DFT results

Q: What does PET-OMat-S (machine-learned potential) give for RhCu₅ in R32, #155?
A: The Hill-averaged shear modulus GH is 50.85 GPa, the isotropic Young's modulus in the Voigt–Reuss–Hill (VRH) scheme is 137.6 GPa, the elastic modulus C11 is 235.6 GPa, the elastic modulus C12 is 136.2 GPa, the elastic modulus C13 is 99.15 GPa and the elastic modulus C33 is 265.4 GPa.

Task: estimate the PET-OMat-S (machine-learned potential) result for Ru₆Cu₂IrCo₆ in Cm, #8 (-1.6% [001] uniaxial strain) (remark: not the ground state).
Answer: strain-induced change in total energy 3.553 meV per atom and σ (uniaxial, tension positive) -5.713 GPa

Task: estimate the HSE06 result for Mg₂TaS₃ in P3̄m1, #164.
Answer: average DOS within approximately ±0.2 eV of the Fermi level 0.202 states/eV per atom

Task: estimate the PET-OMat-S (machine-learned potential) result for CrRu₅Si₄ in P4/mmm, #123 (remark: not the ground state; without LO-TO splitting).
Answer: highest Γ-point phonon frequency 466 cm⁻¹